Computed values

compound; space group; system; theory; a [Å]; cell parameter along the c axis [Å]; mass density [g/cm³]; mean NN distance [Å]; smallest first-neighbour distance of carbon [Å]; longest C–X distance (X = first-shell neighbor) [Å]
HfSiC2; P63mc; -2.25% biaxial strain in the (0001) plane; PBEsol; 3.269; 10.93; 7.569; 1.936; 1.860; 2.233